{"formula": "C10H9AgF3N3O3S", "sg": "P-1, triclinic", "xc": "r2SCAN+rVV10", "silver 4d occupation number per atom": 9.8, "barycentre of the filled part of the Ag 4d band referenced to the valence band edge Ev [eV]": -1.15, "carbon 2p occupation number per atom": 2.6, "barycentre of the filled part of the C 2p band referenced to the valence band edge Ev [eV]": -5.13, "oxygen 2p occupation number per atom": 4.9, "barycentre of the filled part of the O 2p band referenced to the valence band edge Ev [eV]": -3.10}
{"formula": "GdTl3I6", "sg": "C2, monoclinic", "xc": "r2SCAN+rVV10", "thallium 6s occupation number per atom": 2.0, "barycentre of the filled part of the Tl 6s band referenced to the valence band edge Ev [eV]": -4.04, "thallium 6p occupation number per atom": 1.0, "gadolinium 5d occupation number per atom": 1.8, "gadolinium 4f occupation number per atom": 7.1, "barycentre of the filled part of the Gd 4f band referenced to the valence band edge Ev [eV]": -4.99}
{"formula": "HoSeO3F", "sg": "P2_1/c, monoclinic", "xc": "r2SCAN", "holmium 5d occupation number per atom": 1.1, "barycentre of the filled part of the Ho 5d band referenced to the valence band edge Ev [eV]": -3.62, "selenium 4p occupation number per atom": 2.1, "barycentre of the filled part of the Se 4p band referenced to the valence band edge Ev [eV]": -4.69, "oxygen 2p occupation number per atom": 4.9, "barycentre of the filled part of the O 2p band referenced to the valence band edge Ev [eV]": -2.58}
{"formula": "Mg6LaSi2", "sg": "P4/mmm, tetragonal", "xc": "r2SCAN", "lanthanum 5d occupation number per atom": 2.5, "occupied La 5d band center relative to the Fermi level [eV]": -2.24, "lanthanum 4f occupation number per atom": 0.2, "occupied La 4f band center relative to the Fermi level [eV]": -1.50, "silicon 3p occupation number per atom": 3.6, "occupied Si 3p band center relative to the Fermi level [eV]": -2.84}
{"formula": "ordered RuGa0.5Al0.5", "sg": "P4/mmm, tetragonal", "xc": "r2SCAN", "aluminum 3p occupation number per atom": 2.0, "occupied Al 3p band center relative to the Fermi level [eV]": -3.76}
{"formula": "GaAu2Ba", "sg": "Pnma, orthorhombic", "xc": "r2SCAN", "gallium 4p occupation number per atom": 2.7, "occupied Ga 4p band center relative to the Fermi level [eV]": -2.83}
{"formula": "C12H10AgN5O3", "sg": "P-1, triclinic", "xc": "r2SCAN+rVV10", "silver 4d occupation number per atom": 9.8, "barycentre of the filled part of the Ag 4d band referenced to the valence band edge Ev [eV]": -1.69, "carbon 2p occupation number per atom": 2.8, "barycentre of the filled part of the C 2p band referenced to the valence band edge Ev [eV]": -5.44, "oxygen 2p occupation number per atom": 4.5, "barycentre of the filled part of the O 2p band referenced to the valence band edge Ev [eV]": -3.30}
{"formula": "Ga5Au2Ba", "sg": "Immm, orthorhombic", "xc": "r2SCAN", "barium 5p occupation number per atom": 5.9, "occupied Ba 5p band center relative to the Fermi level [eV]": -13.78, "gold 5d occupation number per atom": 9.5, "occupied Au 5d band center relative to the Fermi level [eV]": -5.48, "gallium 4s occupation number per atom": 1.3, "occupied Ga 4s band center relative to the Fermi level [eV]": -6.16}
{"formula": "Li4YbB2O6", "sg": "Pnnm, orthorhombic", "xc": "r2SCAN", "ytterbium 5d occupation number per atom": 0.9, "occupied Yb 5d band center relative to the Fermi level [eV]": -8.06, "ytterbium 4f occupation number per atom": 13.8, "occupied Yb 4f band center relative to the Fermi level [eV]": -0.13, "boron 2p occupation number per atom": 1.1, "occupied B 2p band center relative to the Fermi level [eV]": -9.32}
{"formula": "SnAlZr4", "sg": "I422, tetragonal", "xc": "r2SCAN", "tin 5p occupation number per atom": 3.0, "occupied Sn 5p band center relative to the Fermi level [eV]": -2.72}
{"formula": "SnFeBi2O6", "sg": "P2_1/c, monoclinic", "xc": "r2SCAN+U", "bismuth 6s occupation number per atom": 1.8, "barycentre of the filled part of the Bi 6s band referenced to the valence band edge Ev [eV]": -9.03, "bismuth 6p occupation number per atom": 1.3, "barycentre of the filled part of the Bi 6p band referenced to the valence band edge Ev [eV]": -4.59, "iron 3d occupation number per atom": 6.2, "barycentre of the filled part of the Fe 3d band referenced to the valence band edge Ev [eV]": -3.32}
{"formula": "C13H9BrN2O2", "sg": "P2_1, monoclinic", "xc": "r2SCAN+rVV10", "nitrogen 2p occupation number per atom": 3.2, "barycentre of the filled part of the N 2p band referenced to the valence band edge Ev [eV]": -4.09, "bromine 4p occupation number per atom": 5.0, "barycentre of the filled part of the Br 4p band referenced to the valence band edge Ev [eV]": -2.59}
{"formula": "Tm3Sb", "sg": "P42/n", "xc": "r2SCAN+rVV10", "thulium 5d occupation number per atom": 2.1, "occupied Tm 5d band center relative to the Fermi level [eV]": -1.53, "antimony 5s occupation number per atom": 1.4, "occupied Sb 5s band center relative to the Fermi level [eV]": -10.13, "antimony 5p occupation number per atom": 3.7, "occupied Sb 5p band center relative to the Fermi level [eV]": -3.46}
{"formula": "RhSi", "sg": "Pnma", "xc": "r2SCAN", "rhodium 4d occupation number per atom": 8.4, "occupied Rh 4d band center relative to the Fermi level [eV]": -3.37, "silicon 3p occupation number per atom": 2.6, "occupied Si 3p band center relative to the Fermi level [eV]": -4.39}
{"formula": "ZnSnF4", "sg": "P-1", "xc": "r2SCAN", "fluorine 2p occupation number per atom": 5.7, "barycentre of the filled part of the F 2p band referenced to the valence band edge Ev [eV]": -4.21}
{"formula": "CuZrSi", "sg": "I4/mmm, tetragonal", "xc": "r2SCAN", "zirconium 4d occupation number per atom": 3.3, "occupied Zr 4d band center relative to the Fermi level [eV]": -2.05, "copper 3d occupation number per atom": 9.7, "occupied Cu 3d band center relative to the Fermi level [eV]": -3.55, "silicon 3p occupation number per atom": 3.1, "occupied Si 3p band center relative to the Fermi level [eV]": -3.22}
{"formula": "BiAgBa3O6", "sg": "R-3c, rhombohedral", "xc": "r2SCAN", "bismuth 6p occupation number per atom": 1.2, "barycentre of the filled part of the Bi 6p band referenced to the valence band edge Ev [eV]": -3.89, "oxygen 2p occupation number per atom": 5.2, "barycentre of the filled part of the O 2p band referenced to the valence band edge Ev [eV]": -1.90}
{"formula": "Y2NbRh5Zn2", "sg": "P4/mbm", "xc": "r2SCAN", "zinc 3d occupation number per atom": 9.9, "occupied Zn 3d band center relative to the Fermi level [eV]": -7.35}
{"formula": "MoMgB4", "sg": "Immm, orthorhombic", "xc": "r2SCAN", "molybdenum 4d occupation number per atom": 5.1, "occupied Mo 4d band center relative to the Fermi level [eV]": -3.63, "boron 2p occupation number per atom": 2.7, "occupied B 2p band center relative to the Fermi level [eV]": -5.15}
{"formula": "TbB2C2", "sg": "P4/mbm, tetragonal", "xc": "r2SCAN", "terbium 5d occupation number per atom": 1.8, "occupied Tb 5d band center relative to the Fermi level [eV]": -4.67, "boron 2p occupation number per atom": 2.3, "carbon 2p occupation number per atom": 3.4, "occupied C 2p band center relative to the Fermi level [eV]": -5.53}
{"formula": "CsHg2F8", "sg": "Immm", "xc": "r2SCAN", "cesium 5p occupation number per atom": 6.0, "occupied Cs 5p band center relative to the Fermi level [eV]": -5.36, "mercury 5d occupation number per atom": 9.3, "occupied Hg 5d band center relative to the Fermi level [eV]": -6.47, "fluorine 2p occupation number per atom": 5.6, "occupied F 2p band center relative to the Fermi level [eV]": -3.00}
{"formula": "C8H34Co4N4O18P6", "sg": "P-1", "xc": "r2SCAN+rVV10", "carbon 2p occupation number per atom": 2.9, "barycentre of the filled part of the C 2p band referenced to the valence band edge Ev [eV]": -6.43, "phosphorus 3p occupation number per atom": 1.5, "barycentre of the filled part of the P 3p band referenced to the valence band edge Ev [eV]": -6.97, "oxygen 2p occupation number per atom": 5.1, "barycentre of the filled part of the O 2p band referenced to the valence band edge Ev [eV]": -4.50}
{"formula": "TiTeSe", "sg": "P2/m", "xc": "r2SCAN+rVV10", "selenium 4p occupation number per atom": 4.5, "occupied Se 4p band center relative to the Fermi level [eV]": -3.19}
{"formula": "Li12Na2KRbSi4O16", "sg": "I4/m, tetragonal", "xc": "r2SCAN", "rubidium 4p occupation number per atom": 5.9, "barycentre of the filled part of the Rb 4p band referenced to the valence band edge Ev [eV]": -9.56, "potassium 3p occupation number per atom": 5.9, "barycentre of the filled part of the K 3p band referenced to the valence band edge Ev [eV]": -11.64, "silicon 3p occupation number per atom": 0.9, "barycentre of the filled part of the Si 3p band referenced to the valence band edge Ev [eV]": -3.45}
{"formula": "CrAg2KCl6", "sg": "R3, rhombohedral", "xc": "r2SCAN+U+rVV10", "potassium 3p occupation number per atom": 6.0, "barycentre of the filled part of the K 3p band referenced to the valence band edge Ev [eV]": -12.44, "silver 4d occupation number per atom": 9.9, "barycentre of the filled part of the Ag 4d band referenced to the valence band edge Ev [eV]": -1.86, "chromium 3d occupation number per atom": 4.4, "barycentre of the filled part of the Cr 3d band referenced to the valence band edge Ev [eV]": -2.99}
{"formula": "Fe2La5", "sg": "C2/c, monoclinic", "xc": "r2SCAN", "lanthanum 5d occupation number per atom": 2.4, "occupied La 5d band center relative to the Fermi level [eV]": -1.31, "lanthanum 4f occupation number per atom": 0.2, "occupied La 4f band center relative to the Fermi level [eV]": -1.04, "iron 3d occupation number per atom": 6.8, "occupied Fe 3d band center relative to the Fermi level [eV]": -2.00}
{"formula": "AlCe5", "sg": "P6/mmm, hexagonal", "xc": "r2SCAN", "cerium 5d occupation number per atom": 2.5, "occupied Ce 5d band center relative to the Fermi level [eV]": -1.36, "cerium 4f occupation number per atom": 1.1, "occupied Ce 4f band center relative to the Fermi level [eV]": -0.44, "aluminum 3p occupation number per atom": 1.8, "occupied Al 3p band center relative to the Fermi level [eV]": -1.64}
{"formula": "La2H3P3O9", "sg": "Pnma, orthorhombic", "xc": "r2SCAN", "lanthanum 5d occupation number per atom": 1.0, "barycentre of the filled part of the La 5d band referenced to the valence band edge Ev [eV]": -2.97, "lanthanum 4f occupation number per atom": 0.2, "barycentre of the filled part of the La 4f band referenced to the valence band edge Ev [eV]": -1.93, "hydrogen 1s occupation number per atom": 1.1, "barycentre of the filled part of the H 1s band referenced to the valence band edge Ev [eV]": -3.72}
{"formula": "TlLaW2O8", "sg": "C2/m", "xc": "r2SCAN", "lanthanum 4f occupation number per atom": 0.2, "barycentre of the filled part of the La 4f band referenced to the valence band edge Ev [eV]": -2.59, "tungsten 5d occupation number per atom": 3.1, "barycentre of the filled part of the W 5d band referenced to the valence band edge Ev [eV]": -4.58, "oxygen 2p occupation number per atom": 4.8, "barycentre of the filled part of the O 2p band referenced to the valence band edge Ev [eV]": -2.85}
{"formula": "NpPbTl2F8", "sg": "I-4m2, tetragonal", "xc": "r2SCAN+U", "thallium 6s occupation number per atom": 1.9, "barycentre of the filled part of the Tl 6s band referenced to the valence band edge Ev [eV]": -2.23, "thallium 6p occupation number per atom": 0.4, "barycentre of the filled part of the Tl 6p band referenced to the valence band edge Ev [eV]": -3.86, "lead 6s occupation number per atom": 1.9, "barycentre of the filled part of the Pb 6s band referenced to the valence band edge Ev [eV]": -5.63}
{"formula": "CaIn4Bi2", "sg": "P21/c", "xc": "r2SCAN+rVV10", "bismuth 6p occupation number per atom": 3.4, "occupied Bi 6p band center relative to the Fermi level [eV]": -2.55}
{"formula": "Sn2In3Mg8", "sg": "Cmmm, orthorhombic", "xc": "r2SCAN", "indium 5s occupation number per atom": 1.6, "occupied In 5s band center relative to the Fermi level [eV]": -5.48, "indium 5p occupation number per atom": 3.2, "occupied In 5p band center relative to the Fermi level [eV]": -2.48, "tin 5s occupation number per atom": 1.7, "occupied Sn 5s band center relative to the Fermi level [eV]": -7.74}